formula & symmetry & case & method & remark & result \\
\hline
tetragonal IrRh2 & I41/amd, No. 141 & (001) face, 11.4 Å film & PBEsol & - & specific surface energy 3.1 J/m^2 \\
Cr3Si-type triniobium aluminide & - & Re_Al, 1 in 8 & MS1 & - & electronic density of states near the Fermi level (within about 0.4 eV) 1.087 states/eV per atom \\
tetragonal PtPdAgAl & P4mm, No. 99 & Cd_Al, 1 in 8 & r2SCAN & - & lattice constant a 2.917 angstrom; lattice constant c 7.201 angstrom; mean distance between the dopant and its 12 nearest neighbours 2.761 angstrom; atomic volume change ΔΩ/Ω0 1.320 % \\
cubic Fr2LuAgBr6 & Fm-3m, No. 225 & H_i^0, 30-atom cell & r2SCAN & doubtful & highest spin magnetic moment among all atomic sites 0.801 Bohr magnetons \\
rhombohedral Pt3Te8 & R-3, No. 148 & Va_Pt^0, 33-atom cell, Te-rich & PBEsol & - & E_f 0.2 eV \\
Sc2CoGa & - & (110) slab, about 9 Å thick, with Ru for the outermost Ga & HSEsol & doubtful & highest spin magnetic moment among all atomic sites 1.794 Bohr magnetons \\
Hf3Ti2S4Se6 & - & Hf_Ti^0 (next to 4 S and 2 Se) in a sheet, 30-atom cell, from the pure elements & PBEsol & - & E_f -0.7 eV \\
LaCuIn2 & Cmcm & (001) surface, 10.9 Å film & r2SCAN & - & WF 4.1 eV \\
rutile-type ruthenium oxide & - & (100) face, 8.9 Å film & PBEsol & - & electronic density of states near the Fermi level (within about 0.2 eV) 0.549 states/eV per atom \\
monoclinic Mg8Rh2Au & C2/m, No. 12 & (001) face, 6.2 Å film & PBEsol & - & specific surface energy 1.1 J/m^2 \\
rhombohedral NaIrPb2O6 & R3, No. 146 & - & LDA & - & electronic density of states near the Fermi level (within about 0.4 eV) 0.387 states/eV per atom \\
tetragonal CaRu2Zn2B & P4/mmm, No. 123 & - & HSE06 & - & electronic density of states near the Fermi level (within about 0.4 eV) 0.399 states/eV per atom \\